Computed values

BiSrO₂Br [Cmcm]
functional: rev-vdW-DF2
theoretical density: 6.43 g cm⁻³
ΔE vs. competing phases: -72 meV atom⁻¹